We ran r²SCAN on the (001) surface of BaScCo4P4 (P4/mmm) (ending in half a plane of Ba over P) and found that its moment within spheres of topmost atoms (Co) is 0.65 μB.